SrAu3Sn3 in Pmmn, (010) surface, 11.2 Å film | HSEsol | mean density of states in a window of roughly ±0.2 eV centred on E_F 0.279 states/eV per atom
Sc3GaCN in P-3m1, W substituting for Sc (next to 3 C), 1 in 18 | r²SCAN+SOC (remark: doubtful: it includes the strain energy of another functional's geometry) | ΔE_sub -1.78 eV
Ba2Ca2Sn2AsP3 in Cm | r2SCAN (remark: doubtful) | average electron effective mass 0.33 mₑ
L21 AlCu₂Hf, neutral antisite Cu on the Al sublattice, 32-atom simulation cell, with respect to the elemental phases | r²SCAN+SOC (remark: doubtful: it includes the strain energy of another functional's geometry) | ΔE_f 0.76 eV
Ca₃SiO in Pm-3m | r2SCAN | B_0 66 GPa
Sn₂Sc₆O in Fm-3m, neutral Sn-site vacancy, 36-atom simulation cell, with respect to the elemental phases | r2SCAN | ΔE_f 3.93 eV
AgS₂ in Fmmm | rVV10 | mean density of states in a window of roughly ±0.4 eV centred on E_F 0.204 states/eV per atom
AuNbS3 in P21/m, sheet, 2 layers | HSE06+D3 | conduction band minimum below the vacuum level 5.30 eV
Co7B3 in P63mc | r2SCAN | mean density of states in a window of roughly ±0.4 eV centred on E_F 0.653 states/eV per atom | spin polarization near E_F -56.14 % | largest on-site spin moment 1.600 Bohr magnetons
double perovskite NiMnBi₂O₆ in P2₁/c, Sb dopant on a Bi site, 1 of 8 replaced | PBEsol+U | net magnetic moment of the simulation cell (spin only) 20 Bohr magnetons | largest on-site spin moment 3.194 Bohr magnetons
CoRuTiGe(110) surface in F-43m, 6.3-Å-thick slab | HSE06 | net magnetization 0.25 μB per atom
ordered Hf₀.₅Zr₀.₂₅Ti₀.₂₅Se₂ in C2/m, two-dimensional crystal, 3L | rVV10 | IP 5.61 eV
ordered K₀.₅Rb₀.₅Co₂Se₂ in Cmmm | LDA | net magnetization 0.30 μB per atom
Ni₂Pt₂CoFe₃ in Pmmm, Cu dopant on a Fe site (next to 4 Fe, 4 Ni and 4 Pt), 1 of 12 replaced | SevenNet-l3i5 (machine-learned potential) | ΔE_sub -0.79 eV
L10 AlMn, As dopant on an Al site, 1 of 16 replaced | r2SCAN | mean density of states in a window of roughly ±0.4 eV centred on E_F 0.506 states/eV per atom | spin polarization near E_F -32.68 % | largest on-site spin moment 2.877 Bohr magnetons
CsHPtF6 in C2, neutral F vacancy (site 3 of 3), 36-atom cell, from the pure elements | SevenNet-l3i5 (machine-learned potential) | ΔE_f 1.96 eV
Pt9AlSn2 in P4/mmm, neutral Pt vacancy (site 3 of 4), 24-atom cell | HSE06 | mean density of states in a window of roughly ±0.4 eV centred on E_F 0.356 states/eV per atom
Nb₂Ti₂CN₃ in P4mm, P dopant on a N site (site 3 of 3), 1 of 12 replaced | SG4 | mean density of states in a window of roughly ±0.4 eV centred on E_F 0.444 states/eV per atom
Cd₂Sr₃P₄ in C2/m, C dopant on a P site (8-fold site), 1 of 16 replaced | r²SCAN+D3(BJ)-ATM | net magnetic moment of the simulation cell (spin only) 1 Bohr magnetons | largest on-site spin moment 0.284 Bohr magnetons
Ag₂TeI₄(101) surface in I4/m, 11.0-Å-thick slab | r2SCAN | conduction band minimum below the vacuum level 3.99 eV
Bi₂ScLaO₆ in R3, P dopant on an O site (site 2 of 2), 1 of 24 replaced | OFR2 (remark: doubtful: it includes the strain energy of another functional's geometry) | ΔE_sub 5.23 eV
MgCd2S3 in Cmc21, (010) surface, 3.5 Å film | HSE06 | calculated minimum vertical band gap 3.552 eV
Ni8CuSn2Sb in Cm | SOGGA11 | mean density of states in a window of roughly ±0.4 eV centred on E_F 0.835 states/eV per atom
PdBa₃O₄ in I4/mmm | r2SCAN | lattice parameter along the a axis 6.394 Å | unit cell dimension c 7.095 Å | ρ 6.668 g/cc | average nearest-neighbour interatomic distance 2.306 Å | mean separation ⟨d⟩ between barium and its 4 closest neighbors 2.748 Å